Within rev-vdW-DF2, an ordered monolayer of the phosphonic acid C4H11O3P (R-PO(OH)2 → RPO3H* + ½ H2, R = butyl) on pristine Cu(100) (5.26 molecules per square nanometre, with 2 in the computational cell) (remark: this kind of calculation missed its lab check; a proton has passed between the heads, so the equation gives their average form) is found to have a monolayer thickness (from the uncoated surface's top atom to the molecules', not counting H) of 8.1 Å.
An ordered monolayer of the thiol C11H24OS (R-SH → RS* + H*, R = 11-hydroxyundecyl, H* on a surface anion) on clean anatase TiO2(101) surface (3.45 molecules per square nanometre, with 2 in the computational cell) was studied in rev-vdW-DF2 (remark: this kind of calculation missed its lab check; protons moved, so the layer isn't quite the equation's product), where its monolayer thickness (from the uncoated surface's top atom to the molecules', not counting H) equals 11.4 Å.
Within rev-vdW-DF2, an ordered monolayer of the aminosilane C8H21NSi (O-H* + R-SiMe2(NMe2) → O-SiMe2R* + HNMe2, R = butyl) on hydroxylated α-quartz SiO2(0001) (9.7 geminal silanols/nm²) (1.95 molecules per square nanometre, with 2 in the computational cell) (remark: this kind of calculation missed its lab check) is found to have a monolayer thickness (from the uncoated surface's top atom to the molecules', not counting H) of 4.3 Å.